DFT results

Ni-Ti-Al compound NiTiAl$_{2}$ [#156] by HSE06 -> density of states within about 0.2 eV of the Fermi level 0.453 states/eV per atom, mean Fermi velocity 2.584 10⁵ m/s, shear modulus (Hill average) 27.01 GPa, Young's modulus (Hill average) 75.25 GPa, elastic constant C11 185.9 GPa, elastic constant C12 85.61 GPa
tetragonal lanthanum carbide by r2SCAN -> density of states within about 0.2 eV of the Fermi level 0.325 states/eV per atom, mean Fermi velocity 7.490 10⁵ m/s